transition-state theory on ωB97M-V//r2SCAN+rVV10 run on amorphous SiO2 with 4.1 OH per nm², reaction O-H* + RuCp2 → O-Ru(C5H5)* + CpH (RuCp2 = bis(cyclopentadienyl)ruthenium) at a full inhibitor layer of acetic acid (bound by AcOH + OH* → C2H3O2* + H2O; 3.4 per nm²), 1.45 nm² cell, gas at 10 Pa (remark: not checked against measurements; an unconfirmed saddle; one patch of a glass that a learned potential made; the slab has a lower form; with estimated vibrations) finished: activation energy of the reaction from the adsorbed state, from the local Arrhenius slope at 250 °C = 3.47 eV, log10(k/s⁻¹) from the adsorbed state at 250 °C = -21.9, log10 k_r (reverse reaction, k_r in s⁻¹) at 250 °C = 4.0, log10 of the fraction of impinging molecules that react at 250 °C = -32.0
r2SCAN+rVV10 + harmonic transition-state theory on rescaled rev-vdW-DF2 geometries and vibrations run on outward diffusion of O at the Ru(0001) surface, 1.7 O atoms/nm², from its most stable site up to 2.15 Å deep to that on the surface finished: common logarithm of the first-order rate constant (s⁻¹) at 200 °C = 7.9, common logarithm of the first-order rate constant (s⁻¹) at 300 °C = 8.8, common logarithm of the first-order rate constant (s⁻¹) at 400 °C = 9.5